Simulation summary

1. monoclinic ordered Ge0.25Si0.75O2 [P2/m, monoclinic], +3% biaxial strain parallel to (001): rigid-ion Morse (force field) strain energy 26.98 meV/atom, mean in-plane normal stress in the tension-positive convention 16.11 GPa
2. cubic lead germanide PbGe [F-43m, cubic], +1.6% strain along [111], no Poisson relaxation: PET-OMAD-S (machine-learned potential) strain energy 1.224 meV/atom, σ_uniaxial (tensile > 0) 0.746 GPa
3. orthorhombic Se2Si [Ibam, orthorhombic], -3.6% strain along [001], no Poisson relaxation: PET-OMAD-S+D3(BJ) (machine-learned potential) strain energy 11.18 meV/atom, σ_uniaxial (tensile > 0) -4.063 GPa
4. orthorhombic ordered Hf0.75Zr0.25O2 [Pmm2, orthorhombic], +0.8% biaxial strain parallel to (001): GGA-PBE strain energy 2.285 meV/atom, mean in-plane normal stress in the tension-positive convention 4.363 GPa
5. cubic potassium tin sulfide K4SnS4 [P-43m, cubic], +1.5% biaxial strain parallel to (001), zero out-of-plane strain: PBEsol+D3(BJ) strain energy 1.857 meV/atom, mean in-plane normal stress in the tension-positive convention 0.829 GPa
6. hieratite (F6K2Si), +2% biaxial strain parallel to (001): LDA strain energy 1.965 meV/atom, mean in-plane normal stress in the tension-positive convention 1.186 GPa
7. monoclinic O6Pb2SSe [Pm, monoclinic], +2% biaxial strain parallel to (010): SevenNet-0 (machine-learned potential) strain energy 2.811 meV/atom, mean in-plane normal stress in the tension-positive convention 1.280 GPa
8. tetragonal Pt-Cu-Al compound Pt2Cu3Al5 [P4/mmm, tetragonal], +1.5% biaxial strain parallel to (001), zero out-of-plane strain: r²SCAN strain energy 6.109 meV/atom, mean in-plane normal stress in the tension-positive convention 4.497 GPa